Calculated properties

[DFT (r2SCAN)] HfPd5 in Cmmm: V/N = 15.6 Å³ per atom
[DFT (r2SCAN)] PtIrSe4 in P2/m: transport spin polarisation P_t (negative for minority spin) = 0.0 %, smallest principal plasma frequency = 2.96 eV, maximum plasma frequency over all directions = 4.17 eV, product of bulk resistivity and electron mean free path = 23.9 10⁻¹⁶ Ω m², minimum ρλ over the transport axes = 19.6 10⁻¹⁶ Ω m², ρ_0λ along the worst transport axis = 35.4 10⁻¹⁶ Ω m²
[DFT (r2SCAN)] ScO in Fm-3m: formation energy = -3.12 eV/atom
[G0W0@r2SCAN (with r2SCAN's spin-orbit coupling added)] Ge2As2Te5 in P-3m1: calculated min. direct gap (G0W0, incl. SOC) = 0.48 eV, calculated energy of the minimum direct gap above E_g in G₀W₀ with SO coupling = 0.05 eV
[DFT (r2SCAN)] NaPd2 in Fd-3m: crystal density = 7.37 g/cm3, energy above the convex hull of competing phases = -66 meV per atom, crystal binding energy relative to isolated atoms = 3.27 eV/atom, density of states at the Fermi energy = 0.50 per eV per atom
[PET-OMat, anharmonic (SCPH) (on a structure that the potential relaxed and DFT didn't)] TlInI2 in Fm-3m, temperature: 300: static ω_min in the supercell (SCPH, ML potential, T = 300 K) = 9 cm^-1, lowest static phonon frequency among unit-cell-doubling modes at room temperature from SCPH using a machine-learning interatomic potential = 9 cm^-1, static frequency of the lowest Γ-point optical phonon, if polar, at room temperature from SCPH with a machine-learned potential = 17 cm^-1, σ^A(300 K) from SCPH using an ML potential = 0.69, vibrational contribution to the free energy at room temperature by SCPH with a machine-learned force field (MLFF) = -138.2 meV per atom
[DFT (r2SCAN)] AgAlS2 in P3m1: crystal density = 4.50 g/cm3, energy above the convex hull of competing phases = 74 meV per atom, crystal binding energy relative to isolated atoms = 3.93 eV/atom [expt.: AgAlS2 (chalcopyrite, I-42d): density = 3.94 g/cm³]
[DFT (r2SCAN)] Sc2Ge2O7 in C2/c: clamped-ion dielectric permittivity ε(∞) = 4.26, frequency of the lowest Γ-point optical mode = 99 cm^-1, maximum phonon frequency ω_max at Γ (with NAC) = 854 cm^-1, average frequency of the IR-active modes = 219 cm^-1